First-principles data

## MoGaAl in Cmcm, (021) surface
DFT-r2SCAN results
surface energy: 2.19 J/m2